cubic Ca₂Th₂Ge₃(310) slab (I2₁3) / r2SCAN / surface energy: 1.09 J/m2
chalcopyrite CuGaS₂(102) slab (I4̄2d) / r2SCAN / surface energy: 0.61 J/m2
tetragonal Cd₁₅SnGe₈Si₈P₃₂(112) slab (P4̄) / r2SCAN (remark: may be polar) / surface energy: 0.73 J/m2
CsCl-type RuSi(210) slab (Pm3̄m) / PBEsol / surface energy: 2.28 J/m2
InGaO₃ II(101̄0) slab / r2SCAN / surface energy: 1.16 J/m2
trigonal AgAu₂Al₆(011̄1) slab (P3̄m1) / r2SCAN / surface energy: 1.19 J/m2
AuHg2 (P63/mmc), (10-10) surface / r2SCAN+rVV10 (remark: perhaps lowered by a distortion) / surface energy: 0.53 J/m2
cubic Y₃AlN(110) slab (Pm3̄m) / r2SCAN / surface energy: 1.47 J/m2
CoCu4Ge (P21/m), (10-1) surface / r2SCAN / surface energy: 1.49 J/m2
tetragonal HgBe₃Te₄(102) slab (I4̄2m) / r2SCAN / surface energy: 0.31 J/m2
orthorhombic Li₃Ta₈Ir₈Al₃Sn₅(010) slab (Pmm2) / PBEsol / surface energy: 2.50 J/m2
rhombohedral (CS₂)(S₁₂) (R3̄m), (022̄1) slab / r2SCAN+rVV10 / surface energy: 0.16 J/m2